Simulation summary

[HSE06] HfVGa, thin film exposing the (100) face, about 9 Å thick (on the ordered crystal's own axes), with In for the outermost Ga: D(E) averaged from about 0.2 eV below to about 0.2 eV above EF = 0.631 states/eV per atom